Simulation summary

Within TASK, an atomically thin sheet of germanium diiodide (P3̄m1) (1-layer) is found to have a calculated band gap of 3.04 eV. Within HSE06, a neutral Ba vacancy (V_Ba) (site 2 of 3) in Bi₃Ba₇O₂ (I4/mmm) (24-site supercell) is found to have a near-Fermi-level density of states (DOS, window half-width ≈ 0.4 eV) of 0.013 states/eV per atom. Co₈Ir₂AlTi (P4̄m2) was studied in r2SCAN (remark: doubtful), where its near-Fermi-level density of states (DOS, window half-width ≈ 0.4 eV) equals 0.929 states/eV per atom, its electron spin polarization in an energy window around EF equals -53.65 %, its largest on-site spin moment equals 1.847 Bohr magnetons and its TiIrCo₄–AlIrCo₄ mixing energy (F4̄3m endmembers as reference) equals -0.769 meV/atom. Within r2SCAN, a neutral H interstitial in MoRuIrO6 (P3m1) (36-atom cell, from the pure elements) (remark: doubtful) is found to have a defect formation enthalpy ΔHf of 0.82 eV.